First-principles data

- Q³ α-cristobalite SiO2(101) surface (4.9 SiOH nm⁻²), loss peak (mostly the O-H stretch of weakly hydrogen-bonded OH bonded to Si) in the infrared difference spectrum (after less before, reacting groups only, field normal to the surface, 20 cm-1 line width) of the step O-SiH2I* + H2O → O-SiH2(OH)* + HI (earlier: SiH2I2 binds at O-H and loses I as HI), 1.6 nm² surface cell: r2SCAN+rVV10 (remark: such values missed their lab check in r2SCAN+rVV10; the product may have lower forms) harmonic wavenumber 3694 cm-1
- tetragonal strontium titanate (space group I4/mcm), Cu incorporated on the Ti sublattice (Cu_Ti), total magnetic moment 2 μB for q = -1 and 1 μB for q = -2: r2SCAN (remark: depends on the cell's size; may include a distortion of the host itself; such values missed their lab check) relaxation energy (charge -1, from the geometry of charge -2) 0.80 eV, Huang Rhys factor (charge -1, from the geometry of charge -2) 30, effective phonon energy (charge -1, along the -1/-2 configuration coordinate) 19 meV, relaxation energy (charge -2, from the geometry of charge -1) 0.84 eV, Huang Rhys factor (charge -2, from the geometry of charge -1) 30, effective phonon energy (charge -2, along the -1/-2 configuration coordinate) 20 meV
- EtOH adsorbed on AlN(10-10), with one OH on each top Al and one H on each top N, coverage 1.08 per nm², intact: r2SCAN+rVV10 (remark: the surface is metastable, as it has a lower form) shortest hydrogen bond (O-H···O, from the adsorbate's H to the acceptor) 1.64 Å, largest change in O-H bond length on adsorption 0.034 Å
- second transition state in the aqueous cleavage of the Si-O bond of Si(OSiH3)2(O⁻)-OSiH3 (a cluster model of SiO2 in an alkali) by H3PO4, 3 further explicit waters, etchant at 1 mol/L, associative path; at this point: Si-O breaks and H transfer: B3LYP-D4/C-PCM Si-O distance (bond to the leaving group) 2.187 Å, magnitude of the imaginary frequency 86 cm-1
- polar Pca2₁ HfO2 with cation-site fractions of 3.12% La and 3.12% V, relaxed lattice parameters and positions (zero stress), one Hf30LaVO64 SQS, no configurational averaging: HSE06 (remark: not checked against measurements) mean optical permittivity 4.47
- polar orthorhombic (Pca21) HfO2 with Gd on 12.5% of the cation sites, Si on 6.25% of the cation sites and compensating vacancies on 3.12% of the O sites, stress-free, one quasi-random Hf26Gd4Si2O62 cell, lowest unconstrained path found for polarization reversal in 32 formula units: PBEsol (remark: not checked against measurements; the polar phase is strongly distorted; the path passes a structure below both polar states) switching barrier 18.7 meV per formula unit
- amorphous Ga-Zn-O with Ga:Zn = 1:1, Ga atom (bonded to 4 O; 3.97 Å from the defect) at an O vacancy holding one H (charge -1; as H on metal; the missing O was bonded to 2 Ga and 1 Zn; nearest metals Ga at 1.9 Å, Zn at 2.1 Å, Ga at 2.6 Å, Zn at 3.0 Å and Zn at 3.1 Å): r2SCAN (remark: such values missed their lab check; a learned potential made the glass; metals trap two of the electrons) quadrupole coupling C_Q of ⁷¹Ga 6.8 MHz, field-gradient asymmetry η 0.60
- clean Mo(110), Br atom (bonded to 3 Mo of the surface; one of 3 alike) of reacted SiBr4 (split into BrSi (on Mo) and 3 × Br (on Mo)), at a coverage of 0.89/nm²: r2SCAN ΔSCF on r2SCAN+rVV10 geometries (remark: not checked against measurements; other products may be lower) core-level Br 3d5/2 binding-energy shift (relative to Br bonded to Si in gaseous SiBr4, after adding the adsorbate-free surface's work function) -2.26 eV, initial-state part of the Br 3d5/2 shift (relative to Br bonded to Si in gaseous SiBr4, after adding the adsorbate-free surface's work function) 0.58 eV, final-state (screening) part of the Br 3d5/2 shift (relative to Br bonded to Si in gaseous SiBr4, after adding the adsorbate-free surface's work function) -2.84 eV